Calculated properties

According to DFT (r2SCAN), wurtzite GaN with B on 20.8% of the cation sites (stress-free, one quasi-random Ga38B10N48 cell, single domain) (remark: not checked against measurements; functionals disagree widely) has a piezoelectric modulus e33 of 0.10 C/m². At the DFT-PBEsol level, wurtzite AlN with 8.33% B on the cation sublattice ((0001) film, equibiaxial strain +2%, one SQS realization (Al44B4N48), single polarization domain) (remark: not checked against measurements) shows a piezoelectric modulus e33 of 2.00 C/m², a piezoelectric modulus e31 of -0.50 C/m², a piezoelectric modulus e15 of -0.13 C/m² and a piezoelectric stress constant e31,f of a clamped thin film of -1.21 C/m².